Computed values

| crystal | symmetry | case | method | average outward movement of the atoms coordinating the defect site [Å] | maximum change in position of a host atom [Å] |
|---|---|---|---|---|---|
| NbTi5C2N4 | P3m1 | neutral N vacancy (V_N) (site 2 of 4), 48-atom supercell | r²SCAN | 0.006 | 0.051 |
| ordered Ga0.75Al0.25As0.5Sb0.5 | Cmm2 | neutral As vacancy (V_As), 32-atom supercell | r²SCAN | -0.177 | 0.674 |
| RhCaAsF | P4/nmm | neutral F vacancy (V_F), 32-atom supercell | r²SCAN | 0.083 | 0.083 |
| V2WNb3C6 | Pm | neutral Nb vacancy (Vac_Nb) (site 3 of 3), 24-atom supercell | r²SCAN | 0.025 | 0.201 |
| InB5P3As3 | Cm | neutral B vacancy (V_B) (site 2 of 5), 36-atom supercell | r²SCAN | -0.156 | 0.879 |
| Sn3La10Sb3 | P-62m | neutral La vacancy (V_La) (next to 10 La, 3 Sb and 2 Sn), 32-atom supercell | r²SCAN | -0.009 | 0.223 |
| AgPt9Ta2 | P4/mmm | neutral Pt vacancy (V_Pt) (site 2 of 4), 24-atom supercell | r²SCAN | -0.041 | 0.091 |
| Zn5MgO6 | P2 | neutral Zn vacancy (V_Zn) (site 2 of 3), 24-atom supercell | r²SCAN | 0.220 | 0.251 |
| NaPoSe2 | I41/amd | neutral Na vacancy, 32-atom cell | r²SCAN | 0.007 | 0.055 |
| VCr5 | Cmmm | neutral Cr vacancy (next to 4 Cr and 4 V), 24-atom cell | r²SCAN | -0.039 | 0.062 |
| AlCu6Ag5 | Cm | neutral Ag vacancy (V_Ag) (next to 5 Ag, 2 Al and 5 Cu), 36-atom supercell | r²SCAN | -0.056 | 0.088 |
| In3PdRh2Mg3 | P-62m | neutral Pd antisite on the In site (Pd_In), 27-atom supercell | r²SCAN | -0.050 | 0.200 |